DFT results

Crystal  Case  Functional  Remark  C-Hf distance at the transition state (a bond that the reaction forms) [Å]  Si-F distance at the transition state (a bond that the reaction forms) [Å]  Si-C distance at the transition state (a bond that the reaction breaks) [Å]  Lower bound on the transition state's imaginary frequency [cm-1]
fluorinated monoclinic HfO2(-111), with 18.3 F per nm²  ligand transfer F* + Si(CH3)4 → CH3* + SiF(CH3)3, which hands CH3 to a top Hf atom (originally bonded to 5 F and 3 O), 1.31 nm² cell  r2SCAN+rVV10  other bonds change too; the starting site has a lower form; the surface is metastable, as it has a lower form  2.26  2.35  2.85  109